DFT results

formula & space group & case & method & remark & energy of formation [eV] \\
\hline
tetragonal indium phosphate & I41/amd & neutral indium-site vacancy, 36-atom cell, from the pure elements & HSE06 hybrid DFT & doubtful: it includes the strain energy of another functional's geometry & 10.5 \\
MgTiPd & P4/nmm & neutral Ti vacancy, 54-atom cell, from the pure elements & DFT (PBEsol) & doubtful & 3.4 \\
tetragonal VY2AsO8 & I-4m2 & neutral interstitial oxygen, 36-atom cell, from the pure elements & r²SCAN+rVV10 & doubtful: it includes the strain energy of another functional's geometry & 1.2 \\
Hf2SiAsTe2 & - & neutral silicon-site vacancy in a sheet, 54-atom cell, from the pure elements & PET-MAD-S 1.6 (machine-learned potential) & - & 0.6 \\